Calculated properties

| Compound | Space group | measured | Method | Remark | Result |
|---|---|---|---|---|---|
| Mg14CuGa | P-6m2, hexagonal | - | DFT (r2SCAN) | - | lightness (L*) 95; a* (CIELAB colour) 0.00; colour coordinate b* 0.00; chroma (C*ab) 0.00 |
| CeCo2CmO6 | P21, monoclinic | - | r2SCAN+U | - | fully spin-polarised energy range at the top of the valence band 0.02 eV; onset of opposite-spin states above the bottom of the conduction band 0.07 eV |
| C22H24O6S2 | P-1, triclinic | - | r2SCAN+SOC | - | spin-splitting energy ΔE (VB) 0.00 meV; VB spin-splitting coefficient α 0.00 eV Å; conduction band spin-splitting energy 0.00 meV; conduction band spin splitting parameter αc 0.00 eV Å |
| MoO2Cl2 | Pmm2, orthorhombic | - | r2SCAN+rVV10 | - | electron effective mass along a 1.6 m_e; effective electron mass in the b direction 4.7 m_e |
| YZr3 | Pmmn | - | DFT (r2SCAN) | - | modulus of elasticity in shear 40.7 GPa; modulus of elasticity 104 GPa; Poisson ratio (ν) 0.27; ρ 5.94 g/cc; hydrostatic bulk modulus 76.5 GPa; universal anisotropy index A^U 0.05 |
| TlAtCl4 | Fddd, orthorhombic | - | r2SCAN+rVV10 | - | me*[001] 0.46 m_e; electron effective mass along a 1.2 m_e; effective electron mass in the b direction 4.1 m_e |
| Sc4Sb3Se | Pmm2 | - | DFT (r2SCAN) | metallic, and in good metals electrons carry most of the heat | B/G 1.61; compressional wave velocity 5.03 km/s; shear sound velocity 2.93 km/s; Debye-averaged speed of sound 3.25 km/s; Debye temperature TD 332 K; minimum lattice thermal conductivity 0.71 W m-1 K-1 |
| Zr2TiSi2 | P4/mbm, tetragonal | - | DFT (r2SCAN) | - | mean Ti spin magnetic moment including the spin polarization it induces 1.28 μ_B |
| Y2Sc4Te9 | P-3c1, trigonal | - | r2SCAN+rVV10 | - | occupation n_4d per Y atom 1.8; occupation n_3d per Sc atom 1.7; occupied Sc 3d band center relative to the valence band maximum -2.40 eV; occupation n_5s per Te atom 1.7; occupied Te 5s band center relative to the valence band maximum -10.78 eV; occupation n_5p per Te atom 4.7 |
| BiPtSbO6 | P-31c, trigonal | - | DFT (r2SCAN) | - | Sb quadrupolar coupling magnitude 92.7 MHz; maximum antimony nuclear quadrupole resonance (NQR) frequency 27.8 MHz; main component Vzz of the EFG tensor at O -12.8 ×10²¹ V/m²; ηQ(O) 0.39; O quadrupolar coupling magnitude 7.95 MHz; maximum oxygen nuclear quadrupole resonance (NQR) frequency 2.32 MHz |
| Sr2Cu2TeSF2 | P4mm, tetragonal | - | DFT (r2SCAN) | - | occupation n_3d per Cu atom 9.8; occupied Cu 3d band center relative to the valence band maximum -2.26 eV; occupation n_5s per Te atom 1.8; occupied Te 5s band center relative to the valence band maximum -11.58 eV; occupation n_5p per Te atom 5.1; occupied Te 5p band center relative to the valence band maximum -3.01 eV |
| Pd3Cu3Ag | P63/m, hexagonal | - | DFT (r2SCAN) | - | volume-normalized absorption cross section of a small nanosphere in water (400–700 nm) 18 μm²/μm³; volume-normalized absorption cross section of a small nanosphere in water (700–1350 nm) 4.9 μm²/μm³ |
| La2IrS5 | Pbam, orthorhombic | - | DFT (r2SCAN) | - | site-resolved magnetic moment (Ir) 0.28 μ_B |
| CsCuZnS2 | Cmme, orthorhombic | CsCuZnS2 (phase not stated): density = 4.78 g/cm³ (calculated from X-ray cell) | r2SCAN+rVV10 | - | E above hull 6 meV/atom; cohesive energy Ec 3.50 eV/atom; ρ 4.51 g/cc |
| Fe3Ge | Pm-3m | - | DFT (r2SCAN) | - | free-carrier plasma energy without interband screening 5.40 eV; lowest bulk plasmon energy 18.64 eV; localized surface plasmon resonance quality factor −ε1/ε2 at 633 nm 0.33; solar absorptance αs (opaque) 38 %; T_vis of a 10 nm film 23 %; mean interband ε″ (800–2500 nm) 32 |
| Sc5Zr4Ag | P4/mmm, tetragonal | - | DFT (r2SCAN) | - | modulus of elasticity in shear 35.6 GPa; modulus of elasticity 91.7 GPa; Poisson ratio (ν) 0.29; ρ 5.04 g/cc; hydrostatic bulk modulus 72.8 GPa; universal anisotropy index A^U 0.69 |
| La2Ni4InSn3 | P-4m2, tetragonal | - | DFT (r2SCAN) | - | volume per atom 20.3 Å³/atom |
| C14H20Cl4N2O4U | P-1, triclinic | - | r2SCAN+rVV10 | - | occupation n_2p per N atom 3.5; occupied N 2p band center relative to the valence band maximum -6.79 eV; occupation n_1s per H atom 0.7; occupied H 1s band center relative to the valence band maximum -5.67 eV; occupation n_6d per U atom 1.8; occupied U 6d band center relative to the valence band maximum -2.89 eV |
| Ca2CmTaO6 | Pc | - | DFT (r2SCAN) | - | volume per atom 13.3 Å³/atom |
| ICl | P21/c | - | r2SCAN+rVV10 | - | minimum iodine–chlorine bond distance d_min 2.41 Å |
| MgIrIn | P42/mmc, tetragonal | - | DFT (r2SCAN) | - | elastic tensor component C11 206 GPa; elastic tensor component C12 45.5 GPa; elastic tensor component C13 62.7 GPa; elastic tensor component C33 264 GPa; elastic tensor component C44 54.8 GPa; elastic tensor component C66 31.0 GPa |
| La4SbTe7 | P-4m2, tetragonal | - | r2SCAN+rVV10 | - | free-carrier plasma energy without interband screening 4.68 eV; lowest unscreened intraband plasma energy over electric-field directions 0.15 eV; lowest bulk plasmon energy 15.14 eV; solar absorptance αs (opaque) 53 %; T_vis of a 10 nm film 56 %; width of the hyperbolic region 1.28 eV |
| Mn2VSn | Fm-3m, cubic | - | DFT (r2SCAN) | - | occupation n_3d per Mn atom 5.7; normalized first moment of the occupied Mn 3d projected density of states about EF -3.20 eV; occupation n_3d per V atom 3.9; normalized first moment of the occupied V 3d projected density of states about EF -2.11 eV; occupation n_5s per Sn atom 1.4; normalized first moment of the occupied Sn 5s projected density of states about EF -8.98 eV |
| BiFe2PaO8 | I-4m2 | - | r2SCAN+U | - | plasma frequency ωp 0.90 eV; Fermi velocity vF (rms) 2.43 ×10⁵ m/s; ρλ 167 ×10⁻¹⁶ Ω m²; lowest plasma frequency ωp 0.53 eV; ħω_p (max) 1.03 eV; ρ × λ (best axis) 133 ×10⁻¹⁶ Ω m² |